crystal, symmetry, functional, result
orthorhombic Sr2Rh5Bi4, Fmmm, r2SCAN meta-GGA, reflectivity for light of wavelength 450 nm 46 %; reflectivity for light of wavelength 550 nm 48 %; reflectivity for light of wavelength 633 nm 49 %; reflectivity for light of wavelength 650 nm 49 %
CsSnTaS5, P-1, r²SCAN+rVV10, 3p orbital population per S atom (occupied states) 4.6; mean energy of the filled sulfur 3p states measured from the valence band edge -1.94 eV
Ag2Au3In, Cmmm, r2SCAN meta-GGA, product of resistivity and electron mean free path along the least favourable axis 10.6 ×10⁻¹⁶ Ω m²
hexagonal VCrP, P-62m, r2SCAN meta-GGA, mean atomic volume 11.8 A^3/atom
Na3UI2Br6, C2/m, r²SCAN+U, electron DOS effective mass 7.7 m₀; conduction band effective density of states Nc at room temperature 5.3e+20 cm⁻³; spacing of the two lowest conduction bands in the spin channel of the CBM 0.00 eV; energy distance to the bottom of the conduction band of opposite spin 0.72 eV; effective mass of holes 15 m₀; valence-band density-of-states effective mass 14 m₀
hexagonal ScZnGa, P6_3/mmc, r2SCAN meta-GGA, product of resistivity and electron mean free path along the least favourable axis 14.6 ×10⁻¹⁶ Ω m²
SrCaMgSbP, Cmc21, r²SCAN+rVV10, E_hull 61 meV per atom; cohesive energy per atom 3.60 eV/atom; crystallographic density Dx 3.55 g/cm3; spin-orbit-corrected formation energy per atom -1.138 eV/atom
tetragonal SrCoCl4, I4_1/a, r²SCAN+U+rVV10, m* of holes parallel to the (001) plane 10 m₀
η-UO3, -, r2SCAN meta-GGA, hole effective mass along the a axis 1.6 m₀; effective mass of holes in the c direction 2.5 m₀; mh* along b 4.0 m₀
cubic NpNi4Hg, F-43m, r2SCAN meta-GGA, real part of the relative permittivity at 633 nm 0.21; imaginary part of the dielectric constant at a wavelength of 633 nm 25
orthorhombic C8H4F3NO3, Pnma, r²SCAN+rVV10, mean Bader basin volume V_Bader of C 8.9 Å^3; mean Bader basin volume V_Bader of H 5.4 Å^3; mean Bader basin volume V_Bader of O 17.2 Å^3; mean Bader basin volume V_Bader of N 7.2 Å^3; mean Bader basin volume V_Bader of F 14.5 Å^3
monoclinic Li2PbSiSeS3, Cm, r2SCAN meta-GGA, mean Bader basin volume V_Bader of Li 3.9 Å^3; mean Bader basin volume V_Bader of Pb 25.2 Å^3; mean Bader basin volume V_Bader of Si 6.1 Å^3; mean Bader basin volume V_Bader of Se 35.4 Å^3; mean Bader basin volume V_Bader of S 31.7 Å^3